DFT results

HSE06 run on Si2GeSn(100) slab (Ama2), slab thickness 6.0 Å, H-passivated finished: E_vac − E_VBM = 5.1 eV
PBEsol run on RaSr2F6(100) slab (I4/mmm), 6.3 Å thin film finished: E_vac − E_VBM = 6.2 eV